| Compound | Case | Theory | Remark | Result |
|---|---|---|---|---|
| hydroxylated (101) surface of α-cristobalite SiO$_{2}$, 4.9 OH nm⁻², all single silanols | reaction O-SiH2(NEt2)* + OH → O-SiH(NEt2)(OH)* + H (ligand's substitution by a radical; following O-H* + SiH2(NEt2)2 → O-SiH2(NEt2)* + HNEt2; the grafted Si is bonded to one O of the surface), 1.63 nm² cell | ωB97M-V//r2SCAN+rVV10 | not checked against measurements | reaction energy from separated reactants to separated products -1.87 eV; energy change from separated reactants to products still adsorbed on the surface -1.45 eV |
| amorphous Si$_{40}$O$_{70}$ (SiOₓ, x = 1.75) | reaction Si-O + HBr → Si-Br + H-O of one molecule with one Si-O bond, at one 1.63 Å bond picked for a low transition state, with the attacked Si bonded to 3 O and 1 Si, and the leaving O to 2 Si at an angle of 129° to the bond | r2SCAN on r2SCAN+rVV10 geometries | the same calculation in r2SCAN+rVV10 missed its lab check on reaction energies; the glass is a bond-switching model | energy of the product minus that of the free molecule plus the empty glass 0.40 eV |
| reaction H2O* + O* → 2 OH* on Al/Rh-terminated RhAl(110) precovered with 8.9 O per nm² | 1.01 nm² cell | optB88-vdW//rev-vdW-DF2 | not checked against measurements; the surface itself rearranges; the layer rearranges into a higher form than its reference, and a lower one may exist; may include a further rebuilding of the surface | ΔE$_{rxn}$ (species adsorbed separately) -0.19 eV |
| elementary step Ti(CH$_{3}$)Cl$_{3}$* + AlH$_{2}$* → Ti(CH$_{3}$)Cl$_{2}$* + AlH$_{2}$Cl* on Al-terminated Al$_{3}$Ti(110) | - | optB88-vdW//rev-vdW-DF2 | this method puts whole depositions too far uphill | ΔE$_{rxn}$ (species adsorbed separately) 0.09 eV |